Simulation summary

At the r2SCAN level, the (0 0 1) GeRh$_5$Sc$_6$ surface (Immm) (thickness t = 13.7 Å) shows a work function of 3.79 eV.

According to revTPSS, Mg2NiAl3 (P63/mmc) has a DOS near E$_F$ (about ±0.4 eV) of 0.327 states/eV per atom.

According to HISS, Au at the Ag position in AgGe$_2$La$_2$Pd (P$\bar{6}$m2) (25% Au-doped) (remark: doubtful) has a DOS near E$_F$ (about ±0.4 eV) of 0.358 states/eV per atom.

According to PBEsol, the (0 1 0) La$_2$O$_6$ScY surface (P2$_1$/c) (thickness t = 8.9 Å) has a calculated bandgap of 3.34 eV.

According to HSE03, N at the O position in Ba$_2$O$_6$SnTi (Fm$\bar{3}$m) (1-in-24 replacement) has a net spin magnetisation per cell of 1 μB and a largest single-site spin moment (m$_{max}$) of 0.716 μB.

At the HSE06 level, the (0 1 0) AuClCsF$_2$ surface (C2/m) (thickness t = 9.8 Å) shows an E$_{vac}$ − E$_{CBM}$ of 4.18 eV.

At the PBEsol level, Mg$_2$PtSn (P4/mmm) shows a formation enthalpy of -0.52 eV atom⁻¹.

At the SOGGA level, CdCu$_2$MgO$_4$ (Cmmm) shows a mean atomic volume of 10.1 Å3/atom.